{"compound": "BaAlGeF", "space_group": "#129", "system": "relaxed using the r2SCAN functional", "method": "r2SCAN + Boltzmann transport with a constant mean free path", "remark": "this method missed its lab check; the mean Hall coefficient's sign depends on the scattering that is assumed; may not be converged; the bands' parts of the mean Hall coefficient nearly cancel, so unequal scattering could change even its sign; so anisotropic that a polycrystal's value can lie far from the mean; numerically unsure, as it hardly conducts in one direction", "ordinary weak-field Hall coefficient at 295 K (negative if electron-like) (field along a) [×10⁻¹⁰ m³/C]": 54.8, "ordinary weak-field Hall coefficient at 295 K (negative if electron-like) (field along c) [×10⁻¹⁰ m³/C]": 20.6, "ordinary weak-field Hall coefficient at 295 K (negative if electron-like) (averaged over directions) [×10⁻¹⁰ m³/C]": 43.4}
{"compound": "Cs4Au7Sn2", "space_group": "#166", "system": "relaxed using the r2SCAN functional", "method": "HSE06 + Boltzmann transport with a constant mean free path", "remark": "the same calculation in r2SCAN missed its lab check; a component's sign depends on the scattering that is assumed", "ordinary weak-field Hall coefficient at 295 K (negative if electron-like) (field along a) [×10⁻¹⁰ m³/C]": 0.195, "ordinary weak-field Hall coefficient at 295 K (negative if electron-like) (field along c) [×10⁻¹⁰ m³/C]": -38.9, "ordinary weak-field Hall coefficient at 295 K (negative if electron-like) (averaged over directions) [×10⁻¹⁰ m³/C]": -12.8}
{"compound": "CaZn2", "space_group": "Imma", "system": "r2SCAN structure, axes a < b < c", "method": "HSE06 + Boltzmann transport with a constant relaxation time", "remark": "the same calculation in r2SCAN missed its lab check on Hall coefficients for a constant mean free path; the mean Hall coefficient's sign depends on the scattering that is assumed", "ordinary weak-field Hall coefficient at 295 K (negative if electron-like) (field along a) [×10⁻¹⁰ m³/C]": -1.51, "ordinary weak-field Hall coefficient at 295 K (negative if electron-like) (field along b) [×10⁻¹⁰ m³/C]": 0.863, "ordinary weak-field Hall coefficient at 295 K (negative if electron-like) (field along c) [×10⁻¹⁰ m³/C]": 2.05, "ordinary weak-field Hall coefficient at 295 K (negative if electron-like) (averaged over directions) [×10⁻¹⁰ m³/C]": 0.466}
{"compound": "CaPtCd", "space_group": "#62", "system": "r²SCAN geometry, b < a < c setting", "method": "LAK + Boltzmann transport with a constant mean free path", "remark": "the same calculation in r2SCAN missed its lab check", "ordinary weak-field Hall coefficient at 295 K (negative if electron-like) (field along a) [×10⁻¹⁰ m³/C]": 0.137, "ordinary weak-field Hall coefficient at 295 K (negative if electron-like) (field along b) [×10⁻¹⁰ m³/C]": -3.36, "ordinary weak-field Hall coefficient at 295 K (negative if electron-like) (field along c) [×10⁻¹⁰ m³/C]": -1.44, "ordinary weak-field Hall coefficient at 295 K (negative if electron-like) (averaged over directions) [×10⁻¹⁰ m³/C]": -1.55}
{"compound": "fluorite-type CoSi2", "space_group": "Fm-3m", "system": "r2SCAN structure", "method": "LAK + Boltzmann transport with a constant mean free path", "remark": "the same calculation in r2SCAN missed its lab check", "ordinary weak-field Hall coefficient at 295 K (negative if electron-like) [×10⁻¹⁰ m³/C]": 2.24}
{"compound": "A15 triniobium aluminide", "space_group": "#223", "system": "relaxed using the r2SCAN functional", "method": "r2SCAN + Boltzmann transport with a constant mean free path", "remark": "this method missed its lab check; the lattice has imaginary phonons at 295 K in one or more functionals", "ordinary weak-field Hall coefficient at 295 K (negative if electron-like) [×10⁻¹⁰ m³/C]": -1.40}
{"compound": "YPtIn", "space_group": "#189", "system": "relaxed using the r2SCAN functional", "method": "r2SCAN + spin-orbit coupling + Boltzmann transport with a constant mean free path", "remark": "the same calculation in r2SCAN missed its lab check; so anisotropic that a polycrystal's value can lie far from the mean", "ordinary weak-field Hall coefficient at 295 K (negative if electron-like) (field along a) [×10⁻¹⁰ m³/C]": 2.06, "ordinary weak-field Hall coefficient at 295 K (negative if electron-like) (field along c) [×10⁻¹⁰ m³/C]": 10.7, "ordinary weak-field Hall coefficient at 295 K (negative if electron-like) (averaged over directions) [×10⁻¹⁰ m³/C]": 4.94}
{"compound": "D023 zirconium trialuminide", "system": "relaxed using the r2SCAN functional", "method": "r2SCAN + spin-orbit coupling + Boltzmann transport with a constant mean free path", "remark": "the same calculation in r2SCAN missed its lab check; a component's sign depends on the scattering that is assumed", "ordinary weak-field Hall coefficient at 295 K (negative if electron-like) (field along a) [×10⁻¹⁰ m³/C]": -2.10, "ordinary weak-field Hall coefficient at 295 K (negative if electron-like) (field along c) [×10⁻¹⁰ m³/C]": 1.20, "ordinary weak-field Hall coefficient at 295 K (negative if electron-like) (averaged over directions) [×10⁻¹⁰ m³/C]": -0.997}
{"compound": "cubic silicon diphosphide", "system": "relaxed using the r2SCAN functional", "method": "HSE06 + Boltzmann transport with a constant relaxation time", "remark": "the same calculation in r2SCAN missed its lab check on Hall coefficients for a constant mean free path; the mean Hall coefficient's sign depends on the scattering that is assumed", "ordinary weak-field Hall coefficient at 295 K (negative if electron-like) [×10⁻¹⁰ m³/C]": -11.1}
{"compound": "LaPtGe", "space_group": "I41md", "system": "r2SCAN structure", "method": "r2SCAN + Boltzmann transport with a constant relaxation time", "remark": "this method missed its lab check on Hall coefficients for a constant mean free path", "ordinary weak-field Hall coefficient at 295 K (negative if electron-like) (field along a) [×10⁻¹⁰ m³/C]": 4.73, "ordinary weak-field Hall coefficient at 295 K (negative if electron-like) (field along c) [×10⁻¹⁰ m³/C]": -0.066, "ordinary weak-field Hall coefficient at 295 K (negative if electron-like) (averaged over directions) [×10⁻¹⁰ m³/C]": 3.13}
{"compound": "D019 Al3Y", "system": "relaxed using the r2SCAN functional", "method": "r2SCAN + spin-orbit coupling + Boltzmann transport with a constant relaxation time", "remark": "the same calculation in r2SCAN missed its lab check on Hall coefficients for a constant mean free path; so anisotropic that a polycrystal's value can lie far from the mean", "ordinary weak-field Hall coefficient at 295 K (negative if electron-like) (field along a) [×10⁻¹⁰ m³/C]": 4.16, "ordinary weak-field Hall coefficient at 295 K (negative if electron-like) (field along c) [×10⁻¹⁰ m³/C]": 2.27, "ordinary weak-field Hall coefficient at 295 K (negative if electron-like) (averaged over directions) [×10⁻¹⁰ m³/C]": 3.53}
{"compound": "ScPtZn", "space_group": "#63", "system": "r2SCAN-relaxed structure, a < c < b", "method": "PBEsol + Boltzmann transport with a constant relaxation time", "remark": "the same calculation in r2SCAN missed its lab check on Hall coefficients for a constant mean free path; a component's sign depends on the scattering that is assumed", "ordinary weak-field Hall coefficient at 295 K (negative if electron-like) (field along a) [×10⁻¹⁰ m³/C]": -0.311, "ordinary weak-field Hall coefficient at 295 K (negative if electron-like) (field along b) [×10⁻¹⁰ m³/C]": 0.657, "ordinary weak-field Hall coefficient at 295 K (negative if electron-like) (field along c) [×10⁻¹⁰ m³/C]": -0.629, "ordinary weak-field Hall coefficient at 295 K (negative if electron-like) (averaged over directions) [×10⁻¹⁰ m³/C]": -0.094}
{"compound": "Hf3P2", "space_group": "#62", "system": "crystal structure from r²SCAN, cell edges b, c, a in order of increasing length", "method": "LAK + Boltzmann transport with a constant relaxation time", "remark": "the same calculation in r2SCAN missed its lab check on Hall coefficients for a constant mean free path", "ordinary weak-field Hall coefficient at 295 K (negative if electron-like) (field along a) [×10⁻¹⁰ m³/C]": -11.0, "ordinary weak-field Hall coefficient at 295 K (negative if electron-like) (field along b) [×10⁻¹⁰ m³/C]": -31.5, "ordinary weak-field Hall coefficient at 295 K (negative if electron-like) (field along c) [×10⁻¹⁰ m³/C]": -2.22, "ordinary weak-field Hall coefficient at 295 K (negative if electron-like) (averaged over directions) [×10⁻¹⁰ m³/C]": -14.9}
{"compound": "C36 TiCr2", "system": "relaxed using the r2SCAN functional", "method": "PBEsol + Boltzmann transport with a constant mean free path", "remark": "the same calculation in r2SCAN missed its lab check; the mean Hall coefficient's sign depends on the scattering that is assumed", "ordinary weak-field Hall coefficient at 295 K (negative if electron-like) (field along a) [×10⁻¹⁰ m³/C]": -1.96, "ordinary weak-field Hall coefficient at 295 K (negative if electron-like) (field along c) [×10⁻¹⁰ m³/C]": 4.37, "ordinary weak-field Hall coefficient at 295 K (negative if electron-like) (averaged over directions) [×10⁻¹⁰ m³/C]": 0.153}
{"compound": "Zr5CSb3", "space_group": "#193", "system": "relaxed using the r2SCAN functional", "method": "r2SCAN + Boltzmann transport with a constant mean free path", "remark": "this method missed its lab check", "ordinary weak-field Hall coefficient at 295 K (negative if electron-like) (field along a) [×10⁻¹⁰ m³/C]": -4.48, "ordinary weak-field Hall coefficient at 295 K (negative if electron-like) (field along c) [×10⁻¹⁰ m³/C]": -12.2, "ordinary weak-field Hall coefficient at 295 K (negative if electron-like) (averaged over directions) [×10⁻¹⁰ m³/C]": -7.07}
{"compound": "HfPtAl", "space_group": "P-62c", "system": "r2SCAN structure", "method": "HSE06 + Boltzmann transport with a constant relaxation time", "remark": "the same calculation in r2SCAN missed its lab check on Hall coefficients for a constant mean free path; so anisotropic that a polycrystal's value can lie far from the mean", "ordinary weak-field Hall coefficient at 295 K (negative if electron-like) (field along a) [×10⁻¹⁰ m³/C]": 1.19, "ordinary weak-field Hall coefficient at 295 K (negative if electron-like) (field along c) [×10⁻¹⁰ m³/C]": 61.7, "ordinary weak-field Hall coefficient at 295 K (negative if electron-like) (averaged over directions) [×10⁻¹⁰ m³/C]": 21.3}
{"compound": "Ta5B6", "space_group": "Cmmm", "system": "r2SCAN structure, axes a < c < b", "method": "LAK + Boltzmann transport with a constant relaxation time", "remark": "the same calculation in r2SCAN missed its lab check on Hall coefficients for a constant mean free path", "ordinary weak-field Hall coefficient at 295 K (negative if electron-like) (field along a) [×10⁻¹⁰ m³/C]": -6.37, "ordinary weak-field Hall coefficient at 295 K (negative if electron-like) (field along b) [×10⁻¹⁰ m³/C]": -2.80, "ordinary weak-field Hall coefficient at 295 K (negative if electron-like) (field along c) [×10⁻¹⁰ m³/C]": -1.16, "ordinary weak-field Hall coefficient at 295 K (negative if electron-like) (averaged over directions) [×10⁻¹⁰ m³/C]": -3.44}
{"compound": "CaGa", "space_group": "Cmcm", "system": "r2SCAN structure, axes a < c < b", "method": "LAK + Boltzmann transport with a constant relaxation time", "remark": "the same calculation in r2SCAN missed its lab check on Hall coefficients for a constant mean free path; the lattice has imaginary phonons at 295 K in one or more functionals; so anisotropic that a polycrystal's value can lie far from the mean", "ordinary weak-field Hall coefficient at 295 K (negative if electron-like) (field along a) [×10⁻¹⁰ m³/C]": 7.60, "ordinary weak-field Hall coefficient at 295 K (negative if electron-like) (field along b) [×10⁻¹⁰ m³/C]": -1.72, "ordinary weak-field Hall coefficient at 295 K (negative if electron-like) (field along c) [×10⁻¹⁰ m³/C]": -0.088, "ordinary weak-field Hall coefficient at 295 K (negative if electron-like) (averaged over directions) [×10⁻¹⁰ m³/C]": 1.93}
{"compound": "Mo2OsB2", "space_group": "#58", "system": "r²SCAN meta-GGA geometry, axes labelled b, a, c from longest to shortest", "method": "r2SCAN + Boltzmann transport with a constant relaxation time", "remark": "this method missed its lab check on Hall coefficients for a constant mean free path", "ordinary weak-field Hall coefficient at 295 K (negative if electron-like) (field along a) [×10⁻¹⁰ m³/C]": -1.99, "ordinary weak-field Hall coefficient at 295 K (negative if electron-like) (field along b) [×10⁻¹⁰ m³/C]": -0.693, "ordinary weak-field Hall coefficient at 295 K (negative if electron-like) (field along c) [×10⁻¹⁰ m³/C]": 1.51, "ordinary weak-field Hall coefficient at 295 K (negative if electron-like) (averaged over directions) [×10⁻¹⁰ m³/C]": -0.391}
{"compound": "HfGeTe", "space_group": "#129", "system": "relaxed using the r2SCAN functional", "method": "LAK + Boltzmann transport with a constant mean free path", "remark": "the same calculation in r2SCAN missed its lab check; so anisotropic that a polycrystal's value can lie far from the mean", "ordinary weak-field Hall coefficient at 295 K (negative if electron-like) (field along a) [×10⁻¹⁰ m³/C]": -12.9, "ordinary weak-field Hall coefficient at 295 K (negative if electron-like) (field along c) [×10⁻¹⁰ m³/C]": 0.794, "ordinary weak-field Hall coefficient at 295 K (negative if electron-like) (averaged over directions) [×10⁻¹⁰ m³/C]": -8.31}
{"compound": "fluorite-type PtIn2", "system": "relaxed using the r2SCAN functional", "method": "r2SCAN + Boltzmann transport with a constant relaxation time", "remark": "this method missed its lab check on Hall coefficients for a constant mean free path", "ordinary weak-field Hall coefficient at 295 K (negative if electron-like) [×10⁻¹⁰ m³/C]": 1.35}
{"compound": "LiCaPb", "space_group": "P-6m2", "system": "r2SCAN structure", "method": "r2SCAN + spin-orbit coupling + Boltzmann transport with a constant relaxation time", "remark": "the same calculation in r2SCAN missed its lab check on Hall coefficients for a constant mean free path", "ordinary weak-field Hall coefficient at 295 K (negative if electron-like) (field along a) [×10⁻¹⁰ m³/C]": 9.60, "ordinary weak-field Hall coefficient at 295 K (negative if electron-like) (field along c) [×10⁻¹⁰ m³/C]": 17.3, "ordinary weak-field Hall coefficient at 295 K (negative if electron-like) (averaged over directions) [×10⁻¹⁰ m³/C]": 12.2}
{"compound": "ZrBi2", "space_group": "Pnnm", "system": "r2SCAN structure, axes c < a < b", "method": "LAK + Boltzmann transport with a constant relaxation time", "remark": "the same calculation in r2SCAN missed its lab check on Hall coefficients for a constant mean free path; without dispersion, so weakly bound layers or chains may lie too far apart; the mean Hall coefficient's sign depends on the scattering that is assumed; so anisotropic that a polycrystal's value can lie far from the mean", "ordinary weak-field Hall coefficient at 295 K (negative if electron-like) (field along a) [×10⁻¹⁰ m³/C]": -10.6, "ordinary weak-field Hall coefficient at 295 K (negative if electron-like) (field along b) [×10⁻¹⁰ m³/C]": -21.6, "ordinary weak-field Hall coefficient at 295 K (negative if electron-like) (field along c) [×10⁻¹⁰ m³/C]": -34.6, "ordinary weak-field Hall coefficient at 295 K (negative if electron-like) (averaged over directions) [×10⁻¹⁰ m³/C]": -22.3}
{"compound": "LaIrIn5", "space_group": "P4/mmm", "system": "r2SCAN structure", "method": "LAK + Boltzmann transport with a constant mean free path", "remark": "the same calculation in r2SCAN missed its lab check", "ordinary weak-field Hall coefficient at 295 K (negative if electron-like) (field along a) [×10⁻¹⁰ m³/C]": 1.04, "ordinary weak-field Hall coefficient at 295 K (negative if electron-like) (field along c) [×10⁻¹⁰ m³/C]": -5.62, "ordinary weak-field Hall coefficient at 295 K (negative if electron-like) (averaged over directions) [×10⁻¹⁰ m³/C]": -1.18}
{"compound": "LuNi2Si2", "space_group": "#139", "system": "relaxed using the r2SCAN functional", "method": "r2SCAN + Boltzmann transport with a constant relaxation time", "remark": "this method missed its lab check on Hall coefficients for a constant mean free path", "ordinary weak-field Hall coefficient at 295 K (negative if electron-like) (field along a) [×10⁻¹⁰ m³/C]": 1.16, "ordinary weak-field Hall coefficient at 295 K (negative if electron-like) (field along c) [×10⁻¹⁰ m³/C]": -1.37, "ordinary weak-field Hall coefficient at 295 K (negative if electron-like) (averaged over directions) [×10⁻¹⁰ m³/C]": 0.318}
{"compound": "post-perovskite NaIrO3", "system": "r2SCAN-relaxed structure, a < c < b", "method": "PBEsol + Boltzmann transport with a constant mean free path", "remark": "the same calculation in r2SCAN missed its lab check; so anisotropic that a polycrystal's value can lie far from the mean; numerically unsure, as it hardly conducts in one direction", "ordinary weak-field Hall coefficient at 295 K (negative if electron-like) (field along a) [×10⁻¹⁰ m³/C]": -5.70, "ordinary weak-field Hall coefficient at 295 K (negative if electron-like) (field along b) [×10⁻¹⁰ m³/C]": -1.67, "ordinary weak-field Hall coefficient at 295 K (negative if electron-like) (field along c) [×10⁻¹⁰ m³/C]": 0.072, "ordinary weak-field Hall coefficient at 295 K (negative if electron-like) (averaged over directions) [×10⁻¹⁰ m³/C]": -2.43}
{"compound": "Zr2Cu", "space_group": "#12", "system": "crystal structure from r²SCAN, cell edges b, c, a in order of increasing length", "method": "PBEsol + Boltzmann transport with a constant relaxation time", "remark": "the same calculation in r2SCAN missed its lab check on Hall coefficients for a constant mean free path; the mean Hall coefficient's sign depends on the scattering that is assumed", "ordinary weak-field Hall coefficient at 295 K (negative if electron-like) (averaged over directions) [×10⁻¹⁰ m³/C]": -0.770}
{"compound": "Ru3Al2B2", "space_group": "#65", "system": "r²SCAN meta-GGA geometry, axes labelled b, a, c from longest to shortest", "method": "r2SCAN + Boltzmann transport with a constant relaxation time", "remark": "this method missed its lab check on Hall coefficients for a constant mean free path", "ordinary weak-field Hall coefficient at 295 K (negative if electron-like) (field along a) [×10⁻¹⁰ m³/C]": 1.51, "ordinary weak-field Hall coefficient at 295 K (negative if electron-like) (field along b) [×10⁻¹⁰ m³/C]": 2.09, "ordinary weak-field Hall coefficient at 295 K (negative if electron-like) (field along c) [×10⁻¹⁰ m³/C]": 3.90, "ordinary weak-field Hall coefficient at 295 K (negative if electron-like) (averaged over directions) [×10⁻¹⁰ m³/C]": 2.50}
{"compound": "HfOs", "space_group": "Pm-3m", "system": "r2SCAN structure", "method": "HSE06 + Boltzmann transport with a constant relaxation time", "remark": "the same calculation in r2SCAN missed its lab check on Hall coefficients for a constant mean free path", "ordinary weak-field Hall coefficient at 295 K (negative if electron-like) [×10⁻¹⁰ m³/C]": 9.88}
{"compound": "Sc3PbC", "space_group": "#221", "system": "relaxed using the r2SCAN functional", "method": "LAK + Boltzmann transport with a constant mean free path", "remark": "the same calculation in r2SCAN missed its lab check", "ordinary weak-field Hall coefficient at 295 K (negative if electron-like) [×10⁻¹⁰ m³/C]": -3.96}
{"compound": "AlB2-type titanium diboride", "space_group": "#191", "method": "r2SCAN + Boltzmann transport with electron-phonon scattering", "remark": "this method missed its lab check on Hall coefficients for a constant mean free path", "ordinary weak-field Hall coefficient at 295 K (negative if electron-like) (field along a) [×10⁻¹⁰ m³/C]": -30.6, "ordinary weak-field Hall coefficient at 295 K (negative if electron-like) (field along c) [×10⁻¹⁰ m³/C]": -20.0, "ordinary weak-field Hall coefficient at 295 K (negative if electron-like) (averaged over directions) [×10⁻¹⁰ m³/C]": -27.0, "phonon-limited Hall mobility at 295 K (from the means over directions) [cm²/(V s)]": 410}
{"compound": "Ni3Sn4", "space_group": "C2/m", "system": "r2SCAN structure, axes b < c < a", "method": "HSE06 + Boltzmann transport with a constant relaxation time", "remark": "the same calculation in r2SCAN missed its lab check on Hall coefficients for a constant mean free path; so anisotropic that a polycrystal's value can lie far from the mean", "ordinary weak-field Hall coefficient at 295 K (negative if electron-like) (averaged over directions) [×10⁻¹⁰ m³/C]": 2.70}